Q: What does DFT-PBEsol give for Na2Sb2TeSe3 (space group Pm, no. 6) (biaxially strained by -3% in the (001) plane, cell otherwise fixed)?
A: The mean distance to the nearest neighbour is 2.861 Å, the shortest distance from Na to its first shell of neighbours is 2.860 Å and the longest distance from Na to its first shell of neighbours is 3.063 Å.

Q: What does DFT-PBEsol give for rocksalt PbSe (space group Fm-3m, no. 225) (biaxially strained by +1.6% in the (110) plane, cell otherwise fixed)?
A: The mean distance to the nearest neighbour is 3.074 Å, the shortest distance from Se to its first shell of neighbours is 3.074 Å and the longest distance from Se to its first shell of neighbours is 3.098 Å.